{"compound": "Mo(110) with adsorbed MoO(C2H4)F3", "method": "rev-vdW-DF2", "remark": "this method missed its lab check", "E_form (ref. Mo(s), CH4(g), HF(g), H2O(g), H2(g)) [eV]": -3.11}
{"compound": "NH2(ads) on Al-terminated CuAl2(001), θ phase", "method": "RPBE//rev-vdW-DF2", "remark": "the same calculation in rev-vdW-DF2 missed its lab check", "formation energy with NH3(g) and H2(g) as reference states [eV]": -0.85}